{"compound": "(101) tetragonal LaNi2Sn2 surface", "space_group": "I4/mmm", "system": "terminated by La over Ni and, on the other side, terminated by Ni over Sn", "method": "r2SCAN", "mean surface energy [J/m²]": 1.15, "mean tensile surface stress averaged over directions [N/m]": 0.3}
{"compound": "(11-23) huntite-type LaSc3(BO3)4 surface", "system": "terminated by O over half a layer of O, La, half a layer of B, half a layer of O, half a layer of O, BO, half a layer of Sc and O and, on the other side, terminated by 2 O over B, half a layer of Sc, half a layer of O, half a layer of O, Sc, half a layer of B, O, half a layer of O and O", "method": "r2SCAN", "mean surface energy [J/m²]": 1.09, "filled surface states above valence top [eV]": 0.44, "empty surface states below conduction bottom [eV]": 0.49, "mean tensile surface stress averaged over directions [N/m]": 0.6}
{"compound": "(111) orthorhombic Zr2Ga3 surface", "space_group": "Fdd2", "system": "terminated by Zr over Ga and, on the other side, terminated by 2 Ga over Zr", "method": "r2SCAN", "mean surface energy [J/m²]": 1.84, "mean tensile surface stress averaged over directions [N/m]": 2.1}
{"compound": "(110) tetragonal Mo2Si surface", "space_group": "I4/mcm", "system": "terminated by 2 Mo over Mo and, on the other side, terminated by Mo over 2 Si", "method": "r2SCAN", "mean surface energy [J/m²]": 2.83, "mean tensile surface stress averaged over directions [N/m]": 0.2}
{"compound": "(110) monoclinic AgCuGeSe3 surface", "space_group": "Cc", "system": "terminated by half a layer of Cu over Se", "method": "r2SCAN", "mean surface energy [J/m²]": 0.31, "mean tensile surface stress averaged over directions [N/m]": 0.0}
{"compound": "(001) tetragonal Zr3Cu surface", "space_group": "P4/mmm", "system": "terminated by Zr over Zr and Cu and, on the other side, terminated by Zr over Cu", "method": "r2SCAN", "mean surface energy [J/m²]": 1.83, "mean tensile surface stress averaged over directions [N/m]": 1.6}
{"compound": "PrNi4Cd", "space_group": "F-43m", "system": "(311) surface, ending in half a plane of Ni over Pr and, on the other side, ending in half a plane of Ni over Cd", "method": "r2SCAN", "mean surface energy [J/m²]": 1.60, "mean tensile surface stress averaged over directions [N/m]": 2.0}
{"compound": "(111) cubic Zr3Ta3N surface", "space_group": "Fd-3m", "system": "terminated by 3 Zr over TaN3 and, on the other side, terminated by 3 Ta over 3 Zr", "method": "r2SCAN", "mean surface energy [J/m²]": 1.85, "mean tensile surface stress averaged over directions [N/m]": 2.6}
{"compound": "(100) tetragonal LaY4In5 surface", "space_group": "P4/mmm", "system": "terminated by LaY4 over 5 In and, on the other side, terminated by 5 In over LaY4", "method": "r2SCAN", "mean surface energy [J/m²]": 1.21, "mean tensile surface stress averaged over directions [N/m]": 0.9}
{"compound": "(001) orthorhombic ZrMnIr surface", "space_group": "Imma", "system": "terminated by Zr over 2 Ir and Zr and, on the other side, terminated by 2 Mn over Zr", "method": "r2SCAN", "mean surface energy [J/m²]": 2.31, "mean tensile surface stress averaged over directions [N/m]": 2.1}
{"compound": "(100) monoclinic NdCrOSe2 surface", "space_group": "C2/m", "system": "terminated by half a layer of Se over O and, on the other side, terminated by half a layer of Se over Se and 2 Cr", "method": "r2SCAN", "mean surface energy [J/m²]": 1.01, "mean tensile surface stress averaged over directions [N/m]": 0.7}
{"compound": "(001) tetragonal La2RhIn8 surface", "space_group": "P4/mmm", "system": "terminated by LaIn over 2 In and, on the other side, terminated by 2 In over LaIn", "method": "r2SCAN", "mean surface energy [J/m²]": 0.79, "mean tensile surface stress averaged over directions [N/m]": 1.4}